Calculated properties

crystal & space group & method & C$_{abs}$/V of a small sphere in water (400–700 nm) [μm²/μm³] & C$_{abs}$/V of a small sphere in water (700–1350 nm) [μm²/μm³] \\
\hline
Ag1 Mg1 Pt1 & C2/m, No. 12 & r2SCAN meta-GGA & 24 & 4.5 \\
Ba2 Ge1 In4 Sn3 & P$\bar{4}$m2, No. 115 & r2SCAN meta-GGA & 12 & 5.1 \\
Co1 Ga1 Nb1 & P$\bar{6}$2m, No. 189 & r2SCAN meta-GGA & 7.9 & 2.0 \\
Ba3 Na1 O9 Ru2 & P6$_{3}$/mmc, No. 194 & r2SCAN meta-GGA & 8.2 & 2.6 \\